First-principles data

Calculations on orthorhombic PtPdSi2 (Pmn2_1) with PBE yield a density of states N(E) averaged over approximately EF ± 0.2 eV of 0.230 states/eV per atom.
With LDA, we obtain for tetragonal Co2Ir (I4/mmm) (on the lattice of Co2Cu) a density of states N(E) averaged over approximately EF ± 0.2 eV of 1.348 states/eV per atom, a mean Fermi velocity ⟨vF⟩ of 3.370 10⁵ m/s, a spin polarisation in the vicinity of the Fermi level of -2.59 % and a largest local magnetic moment (spin contribution) of 1.309 μB.